Computed values

HSE run on Cd2ZnSe3 (P3m1, trigonal), In-for-Cd substitution (In(Cd)) (site 2 of 2), 1/8 substitution (remark: doubtful: it includes the strain energy of another functional's geometry) finished: ΔE_sub = 1.17 eV
r2SCAN+D3(BJ)-ATM run on antiferrodistortive strontium titanate, Au-for-Ti substitution (Au(Ti)), 1/8 substitution finished: ΔE_sub = 11.59 eV
WC run on MgNiIn5 (P4/mmm, tetragonal), Ca-for-Mg substitution (Ca(Mg)), 1/4 substitution finished: ΔE_sub = -1.53 eV
r2SCAN+SOC run on Zr6MoAg (C2/m, monoclinic), W-for-Mo substitution (W(Mo)), 1/4 substitution (remark: doubtful: it includes the strain energy of another functional's geometry) finished: ΔE_sub = 0.50 eV
HSE run on TiCu6GeSe8 (I-4m2, tetragonal), I-for-Se substitution (I(Se)) (next to 3 Cu and 1 Ti), 1/16 substitution (remark: doubtful: it includes the strain energy of another functional's geometry) finished: ΔE_sub = -0.36 eV
BEEF-vdW run on ScCuSnSe2Te (Cmcm, orthorhombic), Tl-for-Sn substitution (Tl(Sn)), 1/6 substitution (remark: doubtful: it includes the strain energy of another functional's geometry) finished: ΔE_sub = -0.40 eV
r2SCAN+rVV10 run on Ru2B3 (P6_3/mmc, hexagonal), Zr-for-Ru substitution (Zr(Ru)), 1/16 substitution (remark: doubtful: it includes the strain energy of another functional's geometry) finished: ΔE_sub = 1.09 eV
PET-OMAD-S (machine-learned potential) run on La2PtAl (R3m, rhombohedral), Ga-for-Al substitution (Ga(Al)), 1/8 substitution (remark: doubtful: it relaxed to a cell whose proportions differ from the given one's by over 8%) finished: ΔE_sub = -0.28 eV
HSE run on tetragonal lead titanate, Pt-for-Ti substitution (Pt(Ti)), 1/6 substitution finished: ΔE_sub = 9.11 eV
PET-OMat-S (machine-learned potential) run on cubic Laves phase GdIr2, Lu-for-Gd substitution (Lu(Gd)), 1/8 substitution finished: ΔE_sub = -0.22 eV
TM run on Heusler ScPd2Sn, Ta-for-Sc substitution (Ta(Sc)), 1/8 substitution (remark: doubtful: it includes the strain energy of another functional's geometry) finished: ΔE_sub = 2.06 eV
HSE run on L12 Pd3Sn (Pm-3m), Pt substituting for Pd, 1 in 24 finished: ΔE_sub = 0.10 eV
BEEF-vdW run on LiBr (lithium bromide) (P4_2/mnm, tetragonal), Te-for-Br substitution (Te(Br)), 1/16 substitution (remark: doubtful: it includes the strain energy of another functional's geometry) finished: ΔE_sub = 3.22 eV
r2SCAN+SOC run on GaAlNAs (P222_1, orthorhombic), Se-for-As substitution (Se(As)), 1/8 substitution finished: ΔE_sub = -0.75 eV
rev-vdW-DF2 run on TaPtSSe3 (P3m1, trigonal), As-for-Se substitution (As(Se)) (site 3 of 3), 1/12 substitution (remark: doubtful: it includes the strain energy of another functional's geometry) finished: ΔE_sub = 0.73 eV
r²SCAN run on PdPtSb2 (P-3m1, trigonal), Sn-for-Sb substitution (Sn(Sb)), 1/18 substitution finished: ΔE_sub = -0.24 eV
vdW-DF-cx run on Nb2WAlC2 (P6_3mc, hexagonal), Sn-for-Al substitution (Sn(Al)), 1/8 substitution (remark: doubtful: it includes the strain energy of another functional's geometry) finished: ΔE_sub = 0.80 eV
GGA-PBEsol run on Sr2TaRuO6 (Fm-3m), Nb substituting for Ta, 1 in 4 finished: ΔE_sub = 0.34 eV
r²SCAN run on Ca5Pb3 (P6_3/mcm, hexagonal), In-for-Pb substitution (In(Pb)), 1/12 substitution (remark: doubtful) finished: ΔE_sub = 0.47 eV
GGA-PBEsol run on NH4At (P-43m, cubic), P-for-N substitution (P(N)), 1/8 substitution finished: ΔE_sub = 2.34 eV
r²SCAN run on MgSc4Ag5 (P4/mmm), Y substituting for Sc (site 2 of 2), 1 in 16 finished: ΔE_sub = 0.03 eV
GGA-PBEsol run on In3BN4 (P63mc), P substituting for N (site 1 of 2), 1 in 16 finished: ΔE_sub = 1.17 eV
optB88-vdW run on Zr5Ge3 (P63/mcm), Sn substituting for Ge, 1 in 12 (remark: doubtful: it includes the strain energy of another functional's geometry) finished: ΔE_sub = 1.03 eV
r2SCAN+D3(BJ) run on bridgmanite (magnesium metasilicate) (Pnma, orthorhombic), Se-for-O substitution (Se(O)) (4-fold site), 1/24 substitution finished: ΔE_sub = 8.87 eV